Calculated properties

crystal  space group  case  functional  remark  result
BiAlO3 with the perovskite structure  -  relaxed to zero stress, R3c symmetry, referred to the pseudocubic cell with a ≤ b ≤ c  PBEsol on r2SCAN+rVV10 geometries  this method missed its lab check  ε∞,aa 6.16; electronic dielectric constant ε∞ along b 6.16; optical permittivity ε∞ along c 6.15
tetragonal BaTiO3 with an oxygen vacancy at a 180° domain wall on the (100) plane  -  a and b constrained to SrTiO3 substrate values, total defect charge q = +2, defect at x, y, z = (0, 0.5, 0.5) in the non-polar parent phase cell, one per 65 Å² of wall area  HSE06 on r2SCAN+rVV10 geometries  not checked against measurements; uncorrected for its images' field, which can attract the wall  trapping energy of the defect at the domain wall, positive if attractive 0.046 eV; magnitude of the defect energy difference between the two domains 0.000 eV
amorphous Si36N22C28H54 (SiCN:H, [H] = 39 at.%)  -  reaction Si-C + HBr → Si-Br + H-C of one molecule with one Si-C bond, local environment of one typical 1.91 Å bond: 1 N and 3 C around the attacked Si, 4 Si around the leaving C, whose remaining bonds make 99°, 102° and 108° with that bond  r2SCAN on r2SCAN+rVV10 geometries  the same calculation in r2SCAN+rVV10 missed its lab check on reaction energies; the glass is a bond-switching model; the molecule splits at another bond first  ΔE_rxn (vs. free molecule + empty glass, negative = favourable) 0.69 eV
an isolated pair of neutral Ti and Co atoms  -  lowest electronic state found  scalar-relativistic r2SCAN  -  HOMO level at 0.5 Å separation -4.30 eV; HOMO level at 0.6 Å separation -3.01 eV; HOMO level at 0.7 Å separation -2.88 eV; HOMO level at 0.8 Å separation -2.98 eV; HOMO level at 0.9 Å separation -3.11 eV; HOMO level at 1 Å separation -3.19 eV
tetragonal (P42/nmc) HfO2:Sr with Sr at a cation-site fraction of 3.12% and compensating V_O at an O-site fraction of 1.56%  -  εxx = εyy = +1% referred to the polar phase's (111) plane, this phase's own lowest-energy orientation, one SQS realization, Hf31SrO63  r2SCAN+rVV10  not checked against measurements; the tetragonal cell is distorted, and is tetragonal only on average  shortest lattice parameter of the pseudocubic cell 5.091 Å; intermediate edge length of the pseudocubic cell 5.104 Å; longest pseudocubic lattice parameter 5.166 Å
L12 Al3Sc(111) / CsCl-type RhAl(110) junction  -  stack given from the bottom upwards, 5:12 matched surface cells, coherency strain up to 1.5%, azimuthal misorientation 19° between successive crystals' close-packed rows  RPBE  the same calculation in r2SCAN missed its lab check; an idealized interface  work of adhesion per unit area for RhAl atop Al3Sc 2.07 J m-2
amorphous multicomponent oxide with In, Ga and Zn cations in a mole ratio of 1:2:1  -  O atom (bonded to 3 Ga at 1.84 to 1.93 Å) (the lower in coupling of 2 such), melt-quench model no. 3, without defects  LAK on r2SCAN geometries  such values missed their lab check; a learned potential made the glass  ¹⁷O quadrupolar coupling constant C_Q 4.25 MHz
H-passivated Si(100)-2×1 surface made up of H–Si–Si–H dimers  -  band of the wag of CH2 bonded to C and N (mixed with the umbrella of CH3 bonded to C; 3 modes per cell) at the reacting site after the step Si-H* + Hf(NEtMe)4 → Si-Hf(NEtMe)3* + HNEtMe, computational cell 1.2 nm² in area  rev-vdW-DF2  not checked against measurements; the product may have lower forms  IR band intensity per simulation cell (electric field along the surface normal) 4.7 km/mol
isolated neutral Ne–Hf diatomic system  -  lowest potential curve found, separated-atom asymptote set to zero  scalar-relativistic Hartree-Fock  not checked against measurements  interatomic potential at 0.6 Å 573.2 eV; interatomic potential at 0.7 Å 324.8 eV
Cu  #225  Cl_Cu–S_Cu defect pair, supercell with 108 lattice sites  RPBE on rescaled r2SCAN geometries  not checked against measurements; the two sharing one site, which wasn't tried, may be lower; the interaction reaches far, so further shells and periodic images may matter; only an order of magnitude, with no vibrational entropy  log10 of the equilibrium association constant K = [XY]/([X][Y]) in dilute solution at 100 °C (pair and free-solute concentrations per host atom) 6.7; log10 of the equilibrium association constant K = [XY]/([X][Y]) in dilute solution at 400 °C (pair and free-solute concentrations per host atom) 4.2
amorphous HfO2 surface with an OH density of 6.7 nm⁻²  -  reaction O-H* + HfCl4 → O-HfCl3* + HCl at a full inhibitor layer of pyrrole (bound by pyrrole + OH* → C4H4N* + H2O; 3.3 per nm²), 1.19 nm² of surface per supercell  optB88-vdW//r2SCAN+rVV10  not checked against measurements; from a constrained structure, not a true saddle; one patch of a glass that a learned potential made; the true top may be higher  saddle-point energy relative to the isolated reactants 0.12 eV; activation barrier from the adsorbed state 1.13 eV; ΔETS, inhibited minus uninhibited surface, each at its best site 1.61 eV
a-GaZnO (Ga:Zn = 1:2)  -  Zn atom (bonded to 4 O; 2.36 Å from the defect) at interstitial H (charge -1; as a hydroxyl; nearest metals Zn at 2.4 Å, Ga at 2.5 Å, Zn at 2.5 Å, Zn at 2.5 Å and Ga at 3.0 Å)  LAK on r2SCAN geometries  such values missed their lab check; a learned potential made the glass; metals trap two of the electrons, and in HSE06 such forms are almost never as stable as charge +1  C_Q (e²qQ/h) of ⁶⁷Zn -29.2 MHz
subsurface F interstitial in Mo(110)  -  1.8 F/nm², most stable site at a depth of 2.15–4.3 Å  RPBE on rescaled rev-vdW-DF2 geometries  the same calculation in rev-vdW-DF2 missed its lab check on pure metals  solution energy E_sol of F relative to HF(g) − ½ H2(g) (E_sol < 0 exothermic) 4.39 eV; ΔE relative to on-surface F 5.40 eV
amorphous multicomponent oxide with In, Ga and Zn cations in a mole ratio of 5:1:6  -  O atom (bonded to 2 In and 1 Zn; 3.36 Å from the defect) at interstitial H (charge -1; as a hydroxyl; nearest metals Zn at 2.3 Å, Zn at 2.4 Å, Zn at 2.8 Å, Zn at 2.8 Å and In at 2.8 Å)  HSE06 on r2SCAN geometries  such values missed their lab check; a learned potential made the glass; it may ionize in a larger cell; metals trap two of the electrons, and in HSE06 such forms are almost never as stable as charge +1; includes a lasting rearrangement of the glass  ¹⁷O quadrupolar coupling constant C_Q -5.46 MHz
gas-phase reaction NbF4(NEt2) → NbF4 + NEt2  -  -  a collision-limit estimate on ωB97M(2)//PBE0-D3(BJ)  not checked against measurements  upper-bound log10 k(p→∞) at 200 °C, with k in s⁻¹ -14.3; upper-bound log10 k(p→∞) at 300 °C, with k in s⁻¹ -8.3; upper-bound log10 k(p→∞) at 400 °C, with k in s⁻¹ -4.1
Ge(100)-(2×1), with one H on each dimer atom  -  band of the symmetric Hf-N stretch of N bonded to two C and Hf (mixed with the rock of CH3 bonded to N; one mode per cell) at the reacting site after the step Ge-H* + Hf(NMe2)4 → Ge-Hf(NMe2)3* + HNMe2, 1.3 nm² cell  rev-vdW-DF2  the product may have lower forms  mean bond distance of the stretching bonds 2.014 Å